Calculated properties

- tetragonal MgLaCoAl2 in P4/mmm, neutral Al-on-La antisite, 30-atom cell, from the pure elements: SOGGA energy of formation 2.60 eV
- trigonal MgCd7SSe7 in P3m1: HSE06 theoretical maximum bandgap in the neighbourhood of the Fermi energy 1.709 eV, theoretical energy gap between occupied and unoccupied states 1.709 eV